B2GP-PLYP-D3(BJ)//ωB97X-D3(BJ) predicts that the electron-impact fragmentation of InBr₃(C₂H₄) gas into the cation InBr₂(C₂H₄)⁺ and the atomic anion Br⁻ (remark: not checked against measurements) has a thermodynamic energy threshold E_thr at 0 K of 7.11 eV.
r²SCAN on PBEsol geometries gives a-Mo₃Al (generated by melt quenching) (remark: a learned potential made the glass) an approximate Mo contribution to the projected density of states at the Fermi level of 98 % and an approximate Al contribution to the projected density of states at the Fermi level of 2 %.
r²SCAN + T-matrix and Boltzmann transport gives Sn on Ga's site in ZnInGaO4 [R3m] (ordered model, charge +1, no free-carrier scattering, 1e20 defects/cm³, averaged over directions) (remark: this method missed its lab check on dopants that give free carriers; the defect's scattering is probably a little low; the real, disordered material conducts heat much less well) a kL (T = 300 K, boundary scattering length 20 nm) of 5.39 W/m-K, a kL (T = 300 K, boundary scattering length 100 nm) of 9.57 W/m-K and a kL (T = 300 K, boundary scattering length 1000 nm) of 16.3 W/m-K.
scalar-relativistic r²SCAN predicts that an isolated neutral Hg–Hg atom pair (lowest state identified, spin-unrestricted SCF) has a ⟨S**2⟩ at r = 2.8 Å of 0.00 and a ⟨S**2⟩ at r = 3 Å of 0.00.
r²SCAN + transition-state theory with r²SCAN vibrations gives the Al adatom on Al/Pt-terminated fluorite PtAl2(110) (ideal cut) (remark: this method missed its lab check on pure metals' adatoms; this ideal face wouldn't be stable in equilibrium) a log10 of the defect diffusion coefficient along [1̄10] in cm²/s at 300 °C of -9.3.
ωB97M-V//ωB97X-D3(BJ) gives the gas-phase dissociation InMe(SiMe3)⁻ → In(SiMe3) + CH3⁻ (remark: not checked against measurements) an E_diss at 0 K of 2.72 eV.
HSE06 gives Hᵢ in rutile (titanium dioxide) (charge 0, spin 1/2, about C1 symmetry, nucleus: Ti with 6 O at 1.90 to 2.01 Å, 3.56 Å from the atom with the most spin) (remark: hardly checked against measurements for such a metal; much of the isotropic part may be the PAW potential's error; the orbital term is left out, and may be large) a ⁴⁷Ti hyperfine matrix eigenvalue with the smallest absolute value of -2.86 MHz, a principal value of A(⁴⁷Ti) with the second-largest magnitude of -2.92 MHz, a ⁴⁷Ti principal hyperfine coupling constant (largest in magnitude) of -4.24 MHz and an a_iso^core(⁴⁷Ti) of 1.15 MHz.
HSE06 on r²SCAN+rVV10 geometries predicts that the AbA/CaC/AcA polytype of 3-layer MoSe₂ (atomic planes listed from the bottom, A/B/C for anions and a/b/c for cations) (remark: not checked against measurements) has an avg. ESP at layer 2 atoms minus avg. ESP at layer 1 atoms (bottom-up numbering) of 53.3 mV and an avg. ESP at layer 3 atoms minus avg. ESP at layer 2 atoms (bottom-up numbering) of -7.1 mV.
rev-vdW-DF2//r²SCAN+rVV10 predicts that the reaction Li* + F* + HBr(g) → LiBr* + HF(g) at a top Li atom (originally bonded to 5 F) on LiF(100) (1.18 nm² cell) (remark: not checked against measurements) has a reaction energy ΔE for taking up the ligand of 0.42 eV.
r²SCAN with semicore states gives a Ga atom (bonded to 4 O at 1.82 to 1.88 Å) in amorphous indium gallium zinc oxide with an atomic ratio of In:Ga:Zn = 4:2:3 (quenched, defect-free, sample ID 4) (remark: such values missed their lab check; a learned potential made the glass) a ⁷¹Ga QCC (C_Q) of -15.6 MHz.
LDA predicts that Hf₀.₅Zr₀.₅O₂ (polar orthorhombic, Pca2_1) co-doped with Gd on 12.5% and Si on 6.25% of cation sites, with charge-compensating vacancies on 3.12% of the O sublattice (fully relaxed, one Hf₁₃Zr₁₃Gd₄Si₂O₆₂ SQS, uniform shift-across (SA) switching path through Pbcm, O passing through the cation planes) (remark: the same calculation in r2SCAN+rVV10 missed its lab check; a more distorted form of the stress-free polar phase is lower; real films switch at far lower fields) has a homogeneous-switching coercive field from the path's steepest slope, forward of 21.3 MV/cm and an intrinsic coercive field for backward switching, from the steepest slope of the energy path of 28.1 MV/cm.
r2SCAN gives N on O's site in amorphous In-Ga-Zn oxide (In:Ga:Zn = 1:2:1) (remark: a learned potential made the glass; not checked against measurements, and a related check on crystals missed; a single hole may be bound too weakly) a standard deviation over sites of the effective correlation energy U of 0.74 eV.
LDA on PBEsol geometries predicts that a-CoSi (generated by melt quenching) (remark: a learned potential made the glass) has a density of states at the Fermi level of 0.56 states/(eV atom) and an energy above the P213 crystal of 0.273 eV/atom.
rev-vdW-DF2 gives the reaction RuH2(PF3)4(g) + 1/2 [Al(N(CH3)2)3]2(g) → RuAl(s) + 3/2 HN(CH3)2(g) + 4 PF3(g) + 3/2 CH3NCH2(g) + H2(g) (remark: this method missed its lab check, putting depositions too far uphill) an electronic energy change of the reaction, ΔE of 4.34 eV, a reaction free energy ΔG(T = 200 °C, pi = 1 bar for each gas) of -1.04 eV, a reaction free energy ΔG(T = 300 °C, pi = 1 bar for each gas) of -2.06 eV and a reaction free energy ΔG(T = 400 °C, pi = 1 bar for each gas) of -3.06 eV.
ωB97M-V//ωB97X-D3(BJ) predicts that gaseous GaMe(NH2)2 (name: diamido(methyl)gallium) has a cation relaxation energy (E_relaxed − E_neutral geometry) of -0.32 eV.
r²SCAN+rVV10 predicts that the etch step CF3I(g) → CF3 (on 1 O) + I (on 2 Hf) (CF3I breaking its C-I bond) on adsorbate-free m-HfO₂(001) (surface area of 1.06 nm² per cell) (remark: the surface is metastable, as it has a lower form) has a ZPE(TS) − ZPE(adsorbed state) of -0.03 eV, a ZPE correction to ETS (referenced to separated reactants) of -0.02 eV, a zero-point vibrational energy correction to the adsorption energy before reaction of 0.02 eV and a zero-point vibrational energy correction to the reaction energy, separated reactants to product of 0.07 eV.